DFT results

near-interface N_O in a-SiO2/a-InGaZnO4 (model 2), within non-crystalline InGaZnO4, 1.5 Å from interface no. 1 | hybrid DFT (HSE06) (remark: one site in one model; an unsure charge correction; this method missed its lab check) | thermodynamic charge-state transition energy (+3/+1) measured from the valence band top of amorphous InGaZnO4 1.07 eV
O vacancy with added NH near the a-Al2O3/a-InGaZnO4 interface, within non-crystalline InGaZnO4, 0.2 Å from interface no. 1 | DFT (r2SCAN) (remark: one site in one model; the glass itself may hold the carrier; the passivant doesn't stay bonded at the defect; includes a wider rearrangement of the stack; an unsure charge correction; the same calculation in HSE06 missed its lab check) | thermodynamic charge-state transition energy (+4/+3) measured from the valence band top of amorphous InGaZnO4 0.63 eV | thermodynamic charge-state transition energy (+3/0) measured from the valence band top of amorphous InGaZnO4 0.83 eV